Simulation summary

Compound  Symmetry  Case  Method  Remark  Result
TaNb$_{2}$Mo$_{3}$  Cmmm  hafnium dopant on a molybdenum site (next to 4 Mo and 4 Nb), substitution level 1/12  DFT (r2SCAN)  -  a 3.231 angstrom; b-axis length 4.636 angstrom; c-axis lattice parameter 13.54 angstrom; mean dopant–neighbour distance over the 8 closest atoms 2.852 angstrom; lattice volume change on a per-atom basis 1.417 %
NbVC  C2/m  -  r²SCAN+D3(BJ)-ATM  -  density of states within about 0.2 eV of the Fermi energy 0.463 states/eV per atom
Mg$_{7}$PbGe$_{4}$  Cm  dopants far apart  DFT (r2SCAN)  doubtful: the cells may differ in a second way, such as a distortion that only some of them made, so their differences needn't come from the stated change  pair association energy (negative favors association) -1.053 eV
Cd2MnNbO6  C2  -  DFT (PBEsol)  not the ground state  magnetization M 0.40 μ_B/atom
C54 TiGe$_{2}$  Fddd  (110) slab, 8.6 Å slab  DFT (PBEsol)  -  E$_{surf}$ 1.85 J/m²
BaCuGa$_{3}$  I4mm  neutral hydrogen interstitial defect, 25 atoms/cell  DFT (r2SCAN)  -  maximum host-atom displacement 0.551 angstrom
K$_{2}$FeCuC$_{6}$N$_{6}$  P-1  neutral potassium vacancy, 32-atom cell, chemical potentials of the pure elements  MS0  doubtful: it includes the strain energy of another functional's geometry  energy of formation 4.22 eV
Ga$_{3}$AlAs$_{3}$Sb  R3m  (11-20) slab, 4.1 Å slab  hybrid DFT (HSE06)  -  electron affinity (EA) 3.44 eV
SrZn  -  (001) film, with a thickness of about 12 Å  optB88-vdW  -  workfunction 1.59 eV
KMoPO$_{5}$Cl  P4/nmm  silicon dopant on a phosphorus site, substitution level 1/4  r²SCAN+D3(BJ)-ATM  doubtful: the result may have an error that comes from the set-up or the analysis  largest atomic spin magnetic moment 0.386 μB
Zr$_{4}$NbCN$_{4}$  R-3m  neutral boron interstitial defect, 30 atoms/cell  DFT (PBEsol)  doubtful: it relaxed to a cell whose proportions differ from the given one's by over 8%  density of states within about 0.4 eV of the Fermi energy 0.309 states/eV per atom
HfTaGa  Ima2  -  DFT (r2SCAN)  -  bulk modulus 163 GPa